Ba3ZrHf2O9 (P4/mmm, no. 123) was studied in DFT-PBEsol, where its electron effective mass m* equals 0.51 m₀.

Within DFT-r2SCAN, KBiHf2O6 (Amm2, no. 38) (at p = 15 GPa) is found to have an electron effective mass m* of 1.03 m₀.